DFT results

trigonal VO in P-3m1, no. 164
functional: r2SCAN+U
magnetic moment: 0.0 μB/atom

hexagonal CsTaF₆ in P6₃mc, no. 186
functional: DFT-PBE
magnetic moment: 0.0 μB/atom

hexagonal Tm₃Lu₃AuBi₂ in P-62m, no. 189
functional: DFT-r2SCAN
remark: 4f moments left out
magnetic moment: 0.5 μB/atom

monoclinic Hg₃Te₂I₂ in C2, no. 5
functional: rev-vdW-DF2
magnetic moment: 0.0 μB/atom

orthorhombic Rb₂PbTa₂O₇ in Fmm2, no. 42
functional: DFT-r2SCAN
magnetic moment: 0.0 μB/atom

orthorhombic Ti₂MoB₄ in Imm2, no. 44
functional: DFT-r2SCAN
magnetic moment: 0.0 μB/atom

monoclinic K₄Au₅Bi in C2/m, no. 12
functional: DFT-r2SCAN
magnetic moment: 0.0 μB/atom

trigonal TiFe₂P₂ in P-3m1, no. 164
functional: DFT-r2SCAN
magnetic moment: 0.0 μB/atom

orthorhombic VMn₂SiB₄ in Pmmm, no. 47
functional: DFT-PBE
magnetic moment: 0.2 μB/atom

NaMnCl3 in R-3
functional: DFT-PBE
magnetic moment: 0.0 μB/atom

tetragonal PbCdCl₄ in I4₁/amd, no. 141
functional: r2SCAN+rVV10
magnetic moment: 0.0 μB/atom

monoclinic Ho₅Tl₃ in C2/c, no. 15
functional: DFT-r2SCAN
remark: 4f moments left out
magnetic moment: 0.0 μB/atom

α-CsCrCl₃
functional: DFT-PBE
magnetic moment: 0.0 μB/atom

ThNi2Sn2 in P4/nmm
functional: DFT-r2SCAN
magnetic moment: 0.0 μB/atom

MgAg2Sn in I4/mmm
functional: DFT-PBE
magnetic moment: 0.0 μB/atom

BaMg2Pb2 in P4/nmm
functional: DFT-r2SCAN
magnetic moment: 0.0 μB/atom